Compound  System  Theory  Remark  Result
gaseous Zn(mmp)2  mmp: 1-methoxy-2-methyl-2-propoxo  PBE0-D3(BJ)  -  shortest Zn-O bond length (center to ligand) 1.820 angstrom; maximum Zn-O distance between the central atom and its ligands 2.237 angstrom; IAO partial charge of the central Zn atom 1.45 e; atoms-in-molecules (AIM) charge of the central Zn atom 1.30 e
vapor-phase conversion of MoOCl₃ and AlH(CH₃)₂ into MoH(O)Cl₂ and Al(CH₃)₂Cl by exchange of ligands  -  ωB97X-D3(BJ)  -  ΔS of reaction at 1 bar and 298 K -1.2 J/(mol K); zero-point energy difference (products minus reactants) 3.6 kJ/mol
gas-phase dissociation GeF4(NMe3) → GeF3(NMe3) + F  -  r2SCAN-D4//ωB97X-D3(BJ)  not checked against measurements  BDE at 0 K 5.18 eV
clean TiC(100) surface  etch step NF3(g) → F (on 1 Ti) + NF2 (on 1 Ti) (NF3 breaking its N-F bond), 1.21 nm² cell  r2SCAN+rVV10  a structure isn't fully relaxed  interatomic F-N distance in the activated complex (bond cleaved by the reaction) 1.61 angstrom; ν_imag of the transition state (lower bound) 492 1/cm